First-principles data

formula	space group	case	functional	remark	result
GeH2(SiH3)-SiH3 + HO2⁻ reaction in aqueous solution (Ge–Si bond oxidation, SiGe cluster model)	-	2 further explicit waters, etchant at 1 mol/L, multistep oxidation	LC-ωPBE-D3(BJ)/SMD//B3LYP-D4	this method missed its lab check; the change with temperature is unreliable; ωB97M-V's barriers for Ge and SiGe are far above those from measured etch rates	log10 of the Eyring rate per bond in s⁻¹ (80 °C, 1 mol/L of etchant) 0.5
B2 RuGa	Pm-3m	-	r²SCAN+SOC	not checked against measurements	Fermi surface area summed over both spins 51.5 Å⁻²; mean Fermi velocity 6.81 ×10⁵ m/s; density of states at the Fermi level 0.870 states/(eV atom)
gaseous GaHMe	-	name: hydrido(methyl)gallium	ωB97M-V//ωB97X-D3(BJ)	-	change in the cation's energy on relaxing from the neutral's geometry -1.10 eV; change in the anion's energy on relaxing from the neutral's geometry -0.39 eV
perovskite SrTiO3 with 1 Sr replaced by La and 1 Ti by Al in a supercell of 4 formula units	-	lowest arrangement found, (110) film at +2% biaxial strain, space group P1, pseudocubic axes a ≤ b	r²SCAN+rVV10	not checked against measurements; functionals disagree on how polar it is; for one orientation of the dopants; omits the quantum motion that keeps real SrTiO3 non-polar; includes local shifts around the defects	mean polar displacement of Ti along a 0.016 Å; mean polar displacement of Ti along b 0.038 Å; mean polar displacement of Ti along c 0.007 Å
Si–N bond cleavage by aqueous H2F3⁻ in the silicon nitride cluster model SiF3-N(SiH3)2	-	3 further explicit waters, etchant at 1 mol/L, associative path	ωB97M-V/SMD//B3LYP-D4	this method missed its lab check; no saddle was found, so a constrained structure stands in for it	electronic energy of the fourth transition state relative to the separated reactants (Si-N breaks) -126.7 kJ/mol
cobalt disilicide	Fm-3m	fluorite-type structure, under a constant hydrostatic tension of 2 GPa, in tension along [100], other stresses relaxed, stress and strain counted from the hydrostatic state	RPBE	not checked against measurements; in r2SCAN an instability sets in before the peak	ideal tensile strength (first peak of the true stress) 32.9 GPa; engineering tensile strain at the peak stress 55 %
ordered Hf0.5Zr0.5O2	Pc	Ga_Hf defect, polar orthorhombic phase, Hf and Zr in alternate (001) planes, charge -2, spin 1/2, about C1 symmetry, nucleus: Ga with 3 O at 1.96 to 2.12 Å, part of the defect and with the most spin	DD-PBE0 on HSE06 geometries	this charge is never the stable one; the isotropic part lacks core polarization	isotropic ⁶⁹Ga hyperfine coupling a 7601 MHz; axial ⁶⁹Ga hyperfine coupling b (A∥ = a + 2b) 37.8 MHz
α-alumina	R-3c	Zn_Al defect	r2SCAN meta-GGA	-	distance from the Zn atom to its nearest neighbour, O (charge 0) 1.91 Å; displacement of the Zn atom from the lattice site (charge 0) 0.04 Å
In-Ga-Zn oxide (amorphous, 2:2:1 metal atomic ratio)	-	In atom (neighbours O at 2.10, 2.14, 2.15 and 2.18 Å; H at 1.98 Å; nearest metal Ga at 3.21 Å; 1.98 Å from the defect) at interstitial H (charge -1; as H on metal; nearest metals In at 2.0 Å, Ga at 2.1 Å, In at 2.2 Å, Ga at 2.6 Å and Ga at 3.0 Å)	HSE06 ΔSCF on r²SCAN geometries	not checked against measurements; a learned potential made the glass; usually not the lowest form at this charge; without the cell's charged background, about 0.2 eV higher per unit of positive charge	core-level In 3d binding-energy shift (relative to its element's mean in the defect-free film) -0.18 eV
wurtzite aluminum nitride	P6_3mc	Si_Al defect, net spin 1 μB at charge 0 and 0 μB at charge -1	HSE06 hybrid DFT	one charge is never the lowest (negative U); such energies were too low in their lab check	vertical photoionization energy (electron release from charge -1) 2.09 eV; vertical emission energy if radiative (hole capture at charge -1) 3.50 eV
[In(C3H7NO2)(OH)(H2O)4]²⁺ complex in water	-	octahedral, singlet, ligand bound by 1 carboxyl O, protonated at amine N; ligand, in any protonation state: β-alaninate	ωB97M-V/SMD//B3LYP-D4 with 12 explicit outer waters	-	total intrinsic atomic orbital charge on the outer waters 0.43 e
In-Ga-Zn oxide (amorphous, 1:3:2 metal atomic ratio)	-	O atom (bonded to 2 Ga and 1 Zn; 2.70 Å from the defect) at an O vacancy holding two H (charge +2; as one H on metal and a hydroxyl; the missing O was bonded to 1 In, 1 Ga and 2 Zn; nearest metals Ga at 1.7 Å, Zn at 2.1 Å, Zn at 2.3 Å, In at 2.8 Å and Ga at 3.5 Å)	r2SCAN meta-GGA	not checked against measurements; a learned potential made the glass; without the cell's charged background, about 0.2 eV higher per unit of positive charge; with the core hole its sign may differ	initial-state O 1s binding-energy shift (relative to its element's mean in the defect-free film) 0.32 eV; initial-state O 1s binding-energy shift (relative to the same atom without the defect) 0.08 eV
aqueous equilibrium [InF2(H2O)4]⁺ + F⁻ ⇌ [InF3(H2O)4]	-	-	ωB97M-V/C-PCM//B3LYP-D4 with no outer waters	the same calculation in ωB97M-V/SMD missed its lab check; a structure keeps a stray imaginary mode	log10 of the binding constant at 25 °C 17.2
amorphous SiO2 with 4.1 Si-CH3 groups/nm²	-	C atom (in C3H6O; bonded to 3 H and C; one of 2 alike) of reacted acetone (turned into C4H9O (with CH3 from the slab, on Si)), coverage 0.69 per nm²	HSE06 ΔSCF on r²SCAN+rVV10 geometries	not checked against measurements; one small patch, and a learned potential made the glass; other products may be lower	core-level C 1s binding-energy shift (relative to C bonded to 3 H and C in gaseous acetone) -1.26 eV
monoclinic zirconia	P2_1/c	V_Zr–H_i, charge -3, C1 symmetry, local vibrational mode: the highest of 2, mainly a stretch of O-H	r2SCAN meta-GGA	the structure may be metastable in r2SCAN	share of the mode's kinetic energy (on the defect's H) 0.94; share of the mode's kinetic energy (on an O 0.98 Å from the defect's H) 0.06
gas-phase dissociative ionization e⁻ + GeMe3(CH2tBu) → GeMe3⁺ + CH2tBu + 2 e⁻	-	-	PBE0-D3(BJ)//ωB97X-D3(BJ)	not checked against measurements	thermochemical threshold energy at 0 K 9.44 eV
bare amorphous InGaZnO4 substrate	-	C atom (in C2H5S; bonded to 3 H and C) of reacted EtSH (split into C2H5S (on Zn) and H (on O)), coverage 0.86 per nm²	HSE06 ΔSCF on r²SCAN+rVV10 geometries	its lab check passed, but had no case like this; one small patch, and a learned potential made the glass; other products may be lower	core-level C 1s binding energy (from the vacuum level of the adsorbate-free surface, calibrated to one measured line) 290.81 eV
GaN (P63mc) with Zn on 2.78% of the Ga sites (1.2×10²¹ cm⁻³)	-	periodic array of neutral dopants, at the undoped r2SCAN lattice, no spin-orbit coupling	TASK on r²SCAN geometries	not checked against measurements	dopant scattering potential for holes (rms matrix element times cell volume, between states 0.61 Å⁻¹ apart and 0.17 eV from the band edge) 57 eV Å³
gas-phase reaction Li(dmae) → Li + dmae	-	dmae: 2-dimethylaminoethoxo	a collision-limit estimate on ωB97M(2)//PBE0-D3(BJ)	not checked against measurements	log10 of an upper bound on the high-pressure rate constant in s⁻¹ (200 °C) -28.3; log10 of an upper bound on the high-pressure rate constant in s⁻¹ (300 °C) -20.4; log10 of an upper bound on the high-pressure rate constant in s⁻¹ (400 °C) -14.8
N_Mo in free-standing monolayer MoSi2N4	-	-	dielectric-dependent range-separated hybrid r²SCAN	-	most stable charge with Fermi level in mid gap 0.00 e; highest stable charge 1 e; lowest stable charge -2 e
zinc-blende GaAs	F-43m	N on As's site next to a vacancy of As, charge 0, spin 1/2, about C1 symmetry	r²SCAN on HSE06 geometries	this charge is never the stable one	net spin on all the As atoms 0.31 electrons; net spin on all the Ga atoms 0.61 electrons; net spin on all the N atoms 0.08 electrons
reaction of the F⁻ anion with the silicon nitride model compound Si(NHSiH3)(NH2)2-NH2 to break the Si–N bond under aqueous conditions	-	3 further explicit waters, etchant at 1 mol/L, associative path	ωB97M-V/SMD//B3LYP-D4	this method missed its lab check	electronic energy of the reactant complex relative to the separated reactants -42.1 kJ/mol; electronic energy of the first transition state relative to the separated reactants (Si-F forms) -7.2 kJ/mol; electronic energy of the first intermediate relative to the separated reactants (adduct) -34.4 kJ/mol; electronic energy of the second transition state relative to the separated reactants (H transfer) -21.5 kJ/mol; electronic energy of the second intermediate relative to the separated reactants (adduct) -42.8 kJ/mol; electronic energy of the third transition state relative to the separated reactants (Si-N breaks) -9.1 kJ/mol
In-Ga-Zn oxide (amorphous, 1:3:6 metal atomic ratio)	-	O atom (bonded to 1 Ga and 2 Zn; 3.26 Å from the defect) at interstitial H (charge -1; as a hydroxyl; nearest metals Ga at 2.3 Å, Zn at 2.4 Å, Zn at 2.5 Å, Zn at 2.6 Å and Zn at 2.6 Å)	r2SCAN meta-GGA	such values missed their lab check; a learned potential made the glass; metals trap two of the electrons, and in HSE06 such forms are almost never as stable as charge +1; includes a lasting rearrangement of the glass; the sign means little, as η is near 1	quadrupole coupling C_Q of ¹⁷O -4.05 MHz; field-gradient asymmetry η 0.98
reactant adduct of the vapor-phase abstraction step TaCl5 + CH3 → TaCl4 + CH3Cl	-	doublet	PBE0-D3(BJ)//ωB97X-D3(BJ)	not checked against measurements; strong spin-orbit coupling is left out	enthalpy at 298 K relative to the separated reactants -23.1 kJ/mol
Nb	Im-3m	in tension along [110], other stresses relaxed	r2SCAN meta-GGA	-	volume change (at 1% tensile strain) 0.1 %; volume change (at 1.75% tensile strain) 0.1 %; volume change (at 2.5% tensile strain) 0.2 %
amorphous Ta2O5 surface bearing 4.7 OH groups per nm²	-	inhibitor layer of 3-hexyne (bound by hexyne + H* → C6H11*), 1.27 nm² cell, 0.8 molecules per nm²	r²SCAN+rVV10	one patch of a glass that a learned potential made; the slab has a lower form; this layer may not form	highest occupied level of the slab (relative to vacuum) -5.19 eV; lowest unoccupied level of the slab (relative to vacuum) -3.04 eV
gaseous Al(N(CH3)2)2(HCOO)	-	-	ωB97X-D3(BJ)	-	dipole moment 1.24 D
an isolated pair of neutral Zr and Cd atoms	-	lowest electronic state found, the interaction energy over the bare nuclei's repulsion	scalar-relativistic r²SCAN	not checked against measurements; r2SCAN's free Zr atom has a configuration that isn't the lowest in CCSD(T)	screening function (1.8 Å apart) 0.000604; screening function (2 Å apart) 0.000298; screening function (2.2 Å apart) 0.000123; screening function (2.4 Å apart) 2.39e-05; screening function (2.6 Å apart) -2.88e-05; screening function (2.8 Å apart) -5.33e-05
sphalerite-structure GaN:Lu (33.3 at.% of cations)	-	stress-free, one quasi-random Ga32Lu16N48 cell	DFT-LDA	not checked against measurements	energy relative to the wurtzite phase 57.2 meV per formula unit
gaseous VCp2	-	name: bis(cyclopentadienyl)vanadium	r²SCAN-D4//ωB97X-D3(BJ)	-	vertical ionization energy 6.72 eV; adiabatic ionization energy 6.58 eV
Ir(cyclo[C(CHCH3)CHCHCHCH])(chd) adsorbed on Ir(111)	-	chd: 1,3-cyclohexadiene	rev-vdW-DF2	-	net Bader charge on the adsorbate -0.07 e; work function change on adsorption (one adsorbate per 1.61 nm²) -1.41 eV; highest harmonic wavenumber of the adsorbate 3066 cm-1
aqueous cleavage of the Si-N bond of Si(OH)2-NH in the ring Si(OH)2NH(SiH2NH)3 (a cluster model of silicon nitride) by F⁻	-	3 further explicit waters, etchant at 1 mol/L, associative path	ωB97M-V/C-PCM//B3LYP-D4	this method missed its lab check	Gibbs energy of the third transition state relative to the separated reactants (Si-N breaks and H transfer, 25 °C) 67.8 kJ/mol; Gibbs energy of the product complex relative to the separated reactants (25 °C) 4.0 kJ/mol